## F diffusion along the Σ9 (114)[1$\bar{1}$0] STGB in fcc Rh
GGA-PBEsol results
remark: the same calculation in r2SCAN missed its lab check
activation energy including any defect formation (along [1-10]): 1.12 eV
activation energy including any defect formation (along [22-1]): 2.45 eV
activation energy in the easiest direction minus the bulk's: -1.34 eV
activation energy in the easiest direction minus the bulk's, plus the segregation energy: -2.22 eV

## C diffusion along the coincidence-site-lattice interface between Ru(0001) and Ti-terminated TiN(111), 16:13 lattice match, 13.9° rotation, strains of 0.3% and 0.3% in TiN
RPBE results
remark: the same calculation in r2SCAN missed its lab check; an idealized interface
activation energy including any defect formation (along [2-1-10]): 2.34 eV
activation energy including any defect formation (along [01-10]): 2.34 eV
activation energy in the easiest direction minus the bulk's: 0.95 eV
activation energy in the easiest direction minus the bulk's, plus the segregation energy: -0.87 eV